hexagonal Ni2P, r2SCAN lattice parameters and atomic positions; HSE06; mean Fermi velocity 5.11 ×10⁵ m/s
Hf3Al3C5 in P63/mmc, r2SCAN lattice parameters and atomic positions; r2SCAN+SOC; mean Fermi velocity 8.86 ×10⁵ m/s
Mg3Hg in P63/mmc, r2SCAN structure; r2SCAN+SOC; mean Fermi velocity 8.44 ×10⁵ m/s
Pt3Si in Pnma, relaxed using the r2SCAN functional, c the shortest axis and b the longest; HSE06; mean Fermi velocity 5.83 ×10⁵ m/s
BiPdTe in P213, r2SCAN lattice parameters and atomic positions; LAK (remark: without dispersion, so weakly bound layers or chains may lie too far apart); mean Fermi velocity 5.20 ×10⁵ m/s
Cu2Sb in P4/nmm, r2SCAN lattice parameters and atomic positions; LAK; mean Fermi velocity 10.2 ×10⁵ m/s
hexagonal close-packed Mg, r2SCAN lattice parameters and atomic positions; HSE06; mean Fermi velocity 12.6 ×10⁵ m/s
Sr3Sn5 in Cmcm, relaxed using the r2SCAN functional, b the shortest axis and c the longest; r2SCAN+SOC; mean Fermi velocity 4.68 ×10⁵ m/s
Ba2PdP3 in P21/c, relaxed using the r2SCAN functional, a the shortest axis and c the longest; r2SCAN+SOC (remark: without dispersion, so weakly bound layers or chains may lie too far apart); mean Fermi velocity 3.01 ×10⁵ m/s
CaAu4Cd2 in I4/mmm, r2SCAN lattice parameters and atomic positions; PBEsol; mean Fermi velocity 9.59 ×10⁵ m/s
Li2AgSn in F-43m, r2SCAN lattice parameters and atomic positions; r2SCAN+SOC; mean Fermi velocity 10.5 ×10⁵ m/s
LaSn in Cmcm, r2SCAN structure, axes c < a < b; r2SCAN+SOC; mean Fermi velocity 3.92 ×10⁵ m/s
MAX-phase Zr2InN, r2SCAN lattice parameters and atomic positions; r2SCAN+SOC; mean Fermi velocity 5.05 ×10⁵ m/s
CoIn3 in P42/mnm, r2SCAN lattice parameters and atomic positions; r2SCAN; mean Fermi velocity 4.30 ×10⁵ m/s
YRh4B4 in P42/nmc, r2SCAN structure; r2SCAN; mean Fermi velocity 3.93 ×10⁵ m/s
AuCu3-type ScPd3, r2SCAN lattice parameters and atomic positions; r2SCAN; mean Fermi velocity 5.84 ×10⁵ m/s
α-MoSi2, r2SCAN lattice parameters and atomic positions; r2SCAN; mean Fermi velocity 6.43 ×10⁵ m/s
LaPdSb in P63/mmc, r2SCAN lattice parameters and atomic positions; HSE06 (remark: without dispersion, so weakly bound layers or chains may lie too far apart; its Fermi surface is small, so slight doping could change this greatly); mean Fermi velocity 4.75 ×10⁵ m/s
Li2CdPb in F-43m, r2SCAN lattice parameters and atomic positions; LAK (remark: the lattice has imaginary phonons at 295 K in one or more functionals); mean Fermi velocity 7.76 ×10⁵ m/s
Ba3Cd2As4 in C2/m, r2SCAN-optimized geometry with lattice parameters b < c < a; LAK (remark: without dispersion, so weakly bound layers or chains may lie too far apart; its Fermi surface is small, so slight doping could change this greatly; it has a gap, or nearly one, in some functional, so may be no metal); mean Fermi velocity 2.37 ×10⁵ m/s
LiIr in P-6m2, r2SCAN lattice parameters and atomic positions; HSE06; mean Fermi velocity 9.77 ×10⁵ m/s
Li2PtH2 in Immm, relaxed using the r2SCAN functional, a the shortest axis and c the longest; HSE06; mean Fermi velocity 12.1 ×10⁵ m/s
Y2Zn17 in R-3m, r2SCAN lattice parameters and atomic positions; r2SCAN; mean Fermi velocity 7.86 ×10⁵ m/s
Ir5Sn7 in I4mm, r2SCAN structure; HSE06; mean Fermi velocity 5.55 ×10⁵ m/s
SrNi2Al9 in P6/mmm, r2SCAN structure; r2SCAN+SOC; mean Fermi velocity 6.84 ×10⁵ m/s
Li2Tl in Cmcm, crystal structure from r2SCAN, cell edges a, c, b in order of increasing length; LAK; mean Fermi velocity 9.91 ×10⁵ m/s
NiPdGe in P4/nmm, r2SCAN lattice parameters and atomic positions; r2SCAN+SOC; mean Fermi velocity 6.42 ×10⁵ m/s
orthorhombic BaNi2P4, relaxed using the r2SCAN functional, a the shortest axis and c the longest; LAK; mean Fermi velocity 5.61 ×10⁵ m/s
LaPdAs in P63/mmc, r2SCAN lattice parameters and atomic positions; r2SCAN+SOC; mean Fermi velocity 3.64 ×10⁵ m/s
PdBi2 in I4/mmm, r2SCAN structure; r2SCAN+SOC (remark: without dispersion, so weakly bound layers or chains may lie too far apart; the lattice has imaginary phonons at 295 K in one or more functionals); mean Fermi velocity 7.09 ×10⁵ m/s
Ti6O in P-31m, r2SCAN structure; PBEsol; mean Fermi velocity 2.47 ×10⁵ m/s
BaCuSb in P63/mmc, r2SCAN lattice parameters and atomic positions; LAK (remark: without dispersion, so weakly bound layers or chains may lie too far apart; its Fermi surface is small, so slight doping could change this greatly; it has a gap, or nearly one, in some functional, so may be no metal); mean Fermi velocity 3.28 ×10⁵ m/s